Task: estimate the rev-vdW-DF2 result for gaseous C9H18N3O6Sb (SMILES CN(C)C(=O)[O][Sb]([O]C(=O)N(C)C)[O]C(=O)N(C)C) (from the crystal with space group P21/c, 4 formula units per primitive cell).
Answer: μ 3.37 D and d<sub>avg</sub>(Sb–O) 2.151 Å